monoclinic HfO2 (P21/c), Ag on Hf's site, charge +2, spin 1/2, about C1 symmetry, nucleus: Hf with 7 O at 2.01 to 2.28 Å, 2.2 Å from the atom with the most spin, mean of 2 alike by HSE06 hybrid DFT (remark: the isotropic part lacks core polarization) => principal component of A(¹⁷⁷Hf) with the smallest absolute value -13.5 MHz, ¹⁷⁷Hf A-tensor eigenvalue of intermediate magnitude -15.2 MHz, ¹⁷⁷Hf A-tensor eigenvalue of largest magnitude -16.4 MHz
Br/Si(100)-(2×1) with Br-Si-Si-Br dimers, etch step (*Si)2(*SiBr)SiBr + H2O(g) → (*Si)2SiBr(OH) + *SiHBr (H2O breaking the Si-Si dimer bond), 1.18 nm² cell by transition-state theory on HSE06-D3(BJ)//r2SCAN+rVV10 with a ωB97M-V cluster correction (remark: r2SCAN+rVV10 missed its lab check on barriers) => log base 10 of the per-second reaction rate constant of the adsorbed species at 25 °C -18.6, log base 10 of the per-second reaction rate constant of the adsorbed species at 250 °C -5.7
Si0.5Ge0.5(100)-(2×1) at 1 ML H coverage (one H on each dimer atom), band of the Si-H stretch of SiH bonded to Ge and two Si (mixed with the Si-H stretch of SiH bonded to two Ge and Si; Si-H stretch of SiH bonded to three Ge; one mode per cell), 1.2 nm² cell by DFT (PBEsol) (remark: one random arrangement of the alloy) => vibrational frequency in the harmonic approximation 2092 1/cm
alpha-alumina (R-3c), Y_Al-Zn_Al complex, charge 0, spin 1/2, about C1 symmetry, nucleus: Al with 6 O at 1.82 to 1.98 Å, 1.98 Å from the atom with the most spin by PBEsol on HSE06 geometries (remark: the isotropic part lacks core polarization) => isotropic ²⁷Al HFCC -11.1 MHz, axial part b of the aluminum-27 hyperfine interaction (A∥ = A_iso + 2b) 0.52 MHz
Ag segregated at the Σ3 (112)[1-10] symmetric tilt grain boundary in fcc Ir, one solute atom per 0.72 nm² by DFT (PBEsol) (remark: only its sign in r2SCAN was checked against measurements) => Rice-Wang strengthening energy per solute atom (positive = strengthening, negative = embrittling), solute left at its as-cleaved site -0.45 eV
wurtzite aluminum nitride (P6_3mc), point defect Sb_N, net spin 1 μB at charge +5 and 0 μB at charge +4, in a metastable form at charge +4 by r2SCAN meta-GGA (remark: one charge is never the lowest (negative U); the spin is unsure; an unsure charge correction) => mass-weighted lattice relaxation ΔQ between the +5 and +4 charge states 7.65 amu^½ Å, largest shift in atomic position between the relaxed +5 and +4 charge states 0.72 Å
amorphous Ga-Zn oxide (Ga:Zn = 1:1), Zn atom (bonded to 4 O; 3.43 Å from the defect) at interstitial H (charge -1; as H on metal; nearest metals Ga at 1.6 Å, Ga at 2.5 Å, Zn at 2.7 Å, Ga at 2.8 Å and Zn at 3.0 Å) by r2SCAN meta-GGA (remark: not checked against measurements; a learned potential made the glass; usually not the lowest form at this charge; includes a lasting rearrangement of the glass; without the cell's charged background, about 0.2 eV higher per unit of positive charge; with the core hole its sign may differ) => initial-state ΔBE(Zn 1s) vs. the Zn mean in the defect-free film -0.36 eV, initial-state Zn 1s core-level binding energy shift relative to the same atom in the defect-free structure -0.03 eV
Cu2Al3 (P-3m1), C at a vacancy of Cu near Cu on Al's site, replacing one 1a Al atom by LAK + defect scattering theory (remark: not checked against measurements; may depend on the cell's size) => Δρ_0,avg/c in the dilute limit 36.9 μΩ cm per at.%
a shorted capacitor of wurtzite Ga0.67Sc0.33N (0001) between Hf(0001) electrodes, 8 cation planes thick, ordered alloy with zigzag chains of the rarer cation, hcp Hf strained to fit the film, single domain by r2SCAN+rVV10 (remark: not checked against measurements; an interface reacted; rough, as the potential in the film isn't linear) => electric field across the film thickness (negative when opposing the polarisation) 2.5 MV/cm
the aqueous cleavage of the Sn-N bond of Sn(OH)3-NHSn(OH)3 (a cluster model of the oxidised surface of a nitride of Sn) by HF2⁻, 3 further explicit waters, etchant at 1 mol/L, a path on which the metal first binds the new group by r2SCAN-D4/SMD//B3LYP-D4 (remark: this method missed its lab check; the change with temperature is unreliable; the metal has fewer neighbors than in many solids, so may react far more easily than its film; the metal may hold too few waters; ωB97M-V's barriers on metals are below measured ones; forms with a further bridge, which can be much lower, were left out) => decadic logarithm of the Eyring–Polanyi rate per bond in s⁻¹ at 80 °C with etchant at 1 mol dm⁻³ 1.8
copper(I) iodide (F-43m), in shear on (111) along [-1-12], other stresses relaxed by r2SCAN meta-GGA => lowest Christoffel eigenvalue ρv² over all propagation directions at 28% shear strain 0.6 GPa
wurtzite gallium nitride (P6_3mc), point defect Os_Ga, charge +2, spin 1/2, about Cs symmetry, nucleus: Ga with 4 N at 1.92 to 2.01 Å, 3.19 Å from the atom with the most spin by DD-PBE0 on HSE06 geometries => ⁶⁹Ga quadrupole coupling constant 21.7 MHz, Voronoi spin population of the atom -0.001 electrons